* β-MoSi$_{2}$ [P6$_{2}$22], phosphorus on the silicon site (P$_{\mathrm{Si}}$), 16.7% P: DFT (PBEsol) calculated E$_{gap}$ (HOMO-LUMO) 0.000 eV